Simulation summary

Task: estimate the GGA-PBEsol result for a (100)-oriented film of BaHCl (barium hydride chloride) (about 9 Å thick).
Answer: electron affinity χ 1.3 eV

Q: What does HSE06 give for C7 Si1(11-20) (P3m1) (6.6 Å film) (remark: doubtful: the step to a band edge, which was taken from another method's bands, may not hold here)?
A: The electron affinity χ is 5.1 eV.

Task: estimate the HSE06@PBE result for the (111) surface of fluorite-type SrCl2 (Fm-3m) (8.0 Å film).
Answer: electron affinity χ 1.7 eV

Task: estimate the r²SCAN result for the (110) surface of zinc-blende FeN (F-43m) (6.0 Å film) (remark: doubtful).
Answer: electron affinity χ 5.1 eV

Task: estimate the SCAN result for an ultrathin sheet of BN (boron nitride) (P-6m2) (1 layer).
Answer: electron affinity χ 0.8 eV
In the lab, BN (cubic, F-43m) shows an electron affinity of -0.3 eV.

Task: estimate the vdW-DF-cx result for a (001)-oriented film of ZrO2 (zirconium oxide) (about 14 Å thick, with Se for the outermost O).
Answer: electron affinity χ 4.6 eV

Task: estimate the LDA result for the (11-20) surface of PbCdSSe (R3m) (4.0 Å film).
Answer: electron affinity χ 3.7 eV

Q: What does PBE0@PBE give for the (11-20) facet of aluminum gallium nitride AlGaN2 (P3m1) (7.9 Å film)?
A: The electron affinity χ is 2.8 eV.